First-principles data

- HfO2/SiO2 on Si0.5Ge0.5(001) strained to Si, O atom (bonded to 3 Hf at 2.00 to 2.22 Å; 4.5 Å into the amorphous HfO2 from the SiO2/HfO2 interface nearest the channel's upper face) in a stack: DFT-HSE06 (remark: one small model of the interface; the alloy is an ordered stand-in) q<sub>IAO</sub>(O) in the ground state -0.74 e
- Al<sub>2</sub>O<sub>3</sub>/Al<sub>0.25</sub>Ga<sub>0.75</sub>N(0001) stack, O atom (bonded to 3 Al at 1.73 to 1.94 Å; 1.9 Å from the defect's centre; 4.2 Å into the amorphous Al2O3 from the interface at the Ga face (0001) of Al0.25Ga0.75N) at an O vacancy (charge 0; 2.7 Å into the amorphous Al2O3 from the interface at the Ga face (0001) of Al0.25Ga0.75N) in a stack: DFT-HSE06 (remark: one small model of the interface; the glass has partly ordered; atoms move off their sites) q<sub>IAO</sub>(O) in the ground state -0.93 e
- Al<sub>2</sub>O<sub>3</sub>/Si(001), O atom (bonded to 3 Al at 1.76 to 1.84 Å; 4.5 Å from the defect's centre; 2.4 Å into the amorphous Al2O3 from the interface) at an O vacancy (charge +2; 4.3 Å into the amorphous Al2O3 from the interface) in a stack: DFT-HSE06 (remark: one small model of the interface; includes a wider rearrangement of the stack; an unsure alignment) q<sub>IAO</sub>(O) in the ground state -0.91 e
- film of SiO<sub>2</sub> on (001) Si<sub>0.5</sub>Ge<sub>0.5</sub> fully strained to Si, O atom (bonded to 2 Si at 1.60 to 1.63 Å with an angle of 143°; 2.6 Å from the defect's centre; 1.3 Å into the Si0.5Ge0.5 from the interface) at interstitial H (charge +1; 1.8 Å into the Si0.5Ge0.5 from the interface) in a stack: DFT-HSE06 (remark: one small model of the interface; the alloy is an ordered stand-in; includes a wider rearrangement of the stack) q<sub>IAO</sub>(O) in the ground state -0.89 e